Calculated properties

Sr₂BiTaO₆ (Pmm2, No. 25), at 2 GPa / GGA-PBEsol / volume 16 Å³/atom